Computed values

Within DFT (r2SCAN), a defect pair of a N-on-O substitution and a vacancy on the O sublattice (N(O)–V(O)) in bixbyite diindium trioxide (charge state +1) (remark: such values missed their lab check, which had only other elements) is found to have an initial-state In 3d binding-energy shift from the perfect crystal (one atom 1.8 Å from the defect's centre, the lower in value of 2 sorts there) of 0.35 eV, an initial-state In 3d binding-energy shift from the perfect crystal (one atom 1.8 Å from the defect's centre, the higher in value of 2 sorts there) of 0.52 eV, an initial-state In 3d binding-energy shift from the perfect crystal (one atom 3.0 Å from the defect's centre) of 0.21 eV, an initial-state In 3d binding-energy shift from the perfect crystal (one atom 3.1 Å from the defect's centre) of 0.14 eV, an initial-state In 3d binding-energy shift from the perfect crystal (one atom 3.3 Å from the defect's centre) of 0.79 eV and an initial-state In 3d binding-energy shift from the perfect crystal (one atom 3.4 Å from the defect's centre) of 0.90 eV.